Calculated properties

the reaction Ru(acac)3* → Ru(acac)2* + acac* on Ru(10-11), acac: acetylacetonate by RPBE//rev-vdW-DF2 → saddle-point energy with respect to the gaseous reactant -0.48 eV
reaction H2* → 2 H* on Si-terminated tetragonal MoSi2(112) precovered with 14.5 O per nm², surface cell area 1.24 nm² by optB88-vdW//rev-vdW-DF2 (remark: the same calculation in rev-vdW-DF2 missed its lab check on clean surfaces' barriers; the layer has a lower arrangement that the search missed; the surface itself rearranges; may include a further rebuilding of the surface) → saddle-point energy with respect to the gaseous reactant 0.92 eV
O2* dissociation to 2 O* on CO/Rh(111) at a coverage of 6.0 CO/nm², surface cell area 1.01 nm² by optB88-vdW//rev-vdW-DF2 (remark: the same calculation in rev-vdW-DF2 missed its lab check on clean surfaces' barriers; any barrier to entering the layer is left out) → saddle-point energy with respect to the gaseous reactant -1.44 eV
Si2H6* → 2 SiH3* on O-precovered Mo(110) (10.7 O/nm²), surface cell area 1.12 nm² by rev-vdW-DF2 (remark: this method missed its lab check on clean surfaces' barriers; the layer has a lower arrangement that the search missed; the layer rearranges into a higher form than its reference, and a lower one may exist) → saddle-point energy with respect to the gaseous reactant -0.52 eV
the reaction Si2H6* → SiH3SiH2* + H* on Ir(111) precovered with 3.1 acac per nm², 1.61 nm² cell, acac: acetylacetonate by r2SCAN+rVV10//rev-vdW-DF2 (remark: the same calculation in rev-vdW-DF2 missed its lab check on clean surfaces' barriers; the layer has a lower arrangement that the search missed; the barrier may be too high, as the path starts above the reactants' lowest state; the layer rearranges into a higher form than its reference, and a lower one may exist; the search may have missed a lower arrangement of the layer; the saddle is mainly another motion than the bond's breaking) → saddle-point energy with respect to the gaseous reactant 0.09 eV
reaction C6H6* → cyclo[CCHCHCHCHCH]* + H* on Al-terminated γ-TiAl(110) by RPBE//rev-vdW-DF2 → saddle-point energy with respect to the gaseous reactant 1.59 eV